When galena (PbS) (Fm-3m) (started as Pmmn) is calculated with PBEsol, the E_form is -0.55 eV atom⁻¹. Experiment gives it a formation enthalpy of -100 kJ/mol (298 K). We ran PBE on Pb2ZrSnO6 (P4/mmm) (remark: without LO-TO splitting) and found that its highest phonon wavenumber at q = 0 (without LO–TO splitting) is 705 cm⁻¹. When Cr3MnSe4 (P2/m) is calculated with PBEsol (remark: not the ground state), the E_form is -0.27 eV atom⁻¹. When AuAg2Bi2 (Cmce) (at 1 GPa) is calculated with PBEsol, the density of states N(E) averaged over approximately EF ± 0.2 eV is 0.412 states/eV per atom. When La2Ti2O5Te (P4/mmm) is calculated with MACE-MPA-0 (machine-learned potential), the min. optical phonon freq. at Γ (imag. as negative) is -134.3 cm⁻¹. We ran LDA on Fe3TlTe3 (P63/m) (+2.4% uniaxial strain along [0001]) and found that its net magnetization is 0.88 Bohr magnetons per atom. When ZrSi (Pnma) (in the unit cell of IrSi) is calculated with PBE, the calculated band-gap energy is 0.00 eV. In the lab, unstrained ZrSi (phase not stated) shows a band gap of 0 eV (metallic, no gap). When SnSi5C6 (Cm) is calculated with PBE, the E_form is -0.03 eV atom⁻¹. When YIn3N4 (C2/m) is calculated with PBE, the density is 7.532 g cm⁻³, the mean NN distance is 2.332 Å, the lattice parameter along the a axis is 11.10 Å, the lattice parameter b is 3.396 Å, the c lattice constant is 5.812 Å and the conventional unit cell angle β is 100.0 °. We ran rev-vdW-DF2 on CuAlTi2O6 (R3) and found that its calculated Eg^dir is 1.071 eV. When zinc blende GaAs (F-43m) is calculated with PBE, the E_form is -0.35 eV atom⁻¹. In experiments on it, the formation enthalpy is -0.368 eV/atom (298 K). When YInO3 (R32) is calculated with PBEsol, the E_form is -2.63 eV atom⁻¹.